{"compound": "MgZnO2, Pmc2₁ phase, with 12.5% of Zn replaced by Mo (2.6 × 10^21 cm^-3)", "system": "ordered alloy, periodic neutral dopants, undoped r2SCAN lattice, site symmetry m, no SOC", "method": "HSE06 on r²SCAN geometries", "remark": "not checked against measurements; the host is distorted throughout the cell; another form is close in energy, and other methods may prefer it; the valence band edge is ill-defined", "mean energy of the lowest minority-spin Mo d level in the conduction band (above the valence band edge) [eV]": 5.75, "bottom of the lowest minority-spin Mo d level in the conduction band (above the valence band edge) [eV]": 5.04, "top of the lowest minority-spin Mo d level in the conduction band (above the valence band edge) [eV]": 6.78, "filling of the lowest minority-spin Mo d level in the conduction band [%]": 0.0, "share on Mo of the lowest minority-spin Mo d level in the conduction band [%]": 63}